Computed values

| Crystal | System | Method | Remark | Result |
|---|---|---|---|---|
| dimerized Si(100) (2×1) with a monolayer of H, one on each dimer atom | Sn atom (in Cl3Sn; bonded to 3 Cl, and to Si of the surface) of reacted SnCl4 (split into Cl3Sn (on Si) and Cl (on Si)), 0.85 nm⁻² coverage | PBEsol ΔSCF on r2SCAN+rVV10 geometries | not checked against measurements; other products may be lower | tin 3d5/2 core-electron binding energy shift (ΔCEBE) from Sn bonded to 4 Cl in gaseous SnCl4 -3.39 eV |
| 3C-SiC | Y_C, q = +3, Y displaced from the lattice site after relaxation | hybrid DFT (HSE06) | from a small supercell, whose images affect the defect strongly | Y–Si distance for the 2 nearest Si atoms among the neighbors of Y and of its initial site 2.42 angstrom; k_stretch(Y–Si) for the 2 nearest Si neighbouring Y or its starting site 14.7 eV/Å²; Y–C distance for the 4 nearest C atoms among the neighbors of Y and of its initial site 2.51 angstrom; k_stretch(Y–C) for the 4 nearest C neighbouring Y or its starting site 3.0 eV/Å²; Y···Si contact distance for the 3rd to 4th closest of the Si atoms adjacent to Y or to its site before relaxation 2.77 angstrom; Y–Si stretching force constant for the 3rd to 4th nearest Si among the neighbors of Y and of its initial site 6.8 eV/Å² |
| homogeneous gas-phase protolytic reaction between SiH(CH3)3 and N2H4 producing Si(CH3)3(NHNH2) and H2 | - | transition-state theory with Eckart tunneling on ωB97M-V//ωB97X-D3(BJ) | this method missed its lab check on rates | log10 k at 100 °C (high-pressure limit, k in cm³ molecule⁻¹ s⁻¹) -37.0; log10 k at 200 °C (high-pressure limit, k in cm³ molecule⁻¹ s⁻¹) -32.2; log10 k at 300 °C (high-pressure limit, k in cm³ molecule⁻¹ s⁻¹) -29.0; log10 k at 400 °C (high-pressure limit, k in cm³ molecule⁻¹ s⁻¹) -26.7 |
| monoclinic P21/c ZrO2 with uncompensated V_O on 6.25% of the O sites | Zr32O60 supercell, cell shape and volume relaxed to zero stress | hybrid DFT (HSE06) | not checked against measurements | calculated VBM–CBM gap (counting any defect levels) 1.42 eV |
| gas-phase reaction SiH3N(CH3)2 → HN(CH3)2 + SiH2 | - | transition-state theory on ωB97M(2)//PBE0-D3(BJ) with Lindemann falloff | the same calculation in ωB97M-V missed its lab check on main-group rates | log10(k/s⁻¹) at 300 °C and 100 Pa N2 -12.3 |
| PH3 on an amorphous SiO2 surface with an Si-CH3 density of 4.1 nm⁻² | molecular adsorption, coverage 0.69 nm⁻² | ωB97M-V//r2SCAN+rVV10 | not checked against measurements; one small patch, and a learned potential made the glass | electronic adsorption energy ΔE_ads, exothermic negative -0.34 eV |
| CH3C(ads) layer on NiSi(010) (Ni/Si-term., b < a < c) | surface cell area 1.16 nm² | rev-vdW-DF2 | not checked against measurements; the surface itself rearranges; at best metastable in rev-vdW-DF2 | mean formation energy per adsorbate at 9.5 per nm², against CH4(g) and H2(g) 2.27 eV |
| boron–potassium neutral-atom pair in isolation | lowest state found, impact parameter b = 0, vs. Ecm | scalar-relativistic r2SCAN | not checked against measurements | minimum approach distance at an energy of 1000 eV 0.2992 angstrom; minimum approach distance at an energy of 3000 eV 0.1717 angstrom |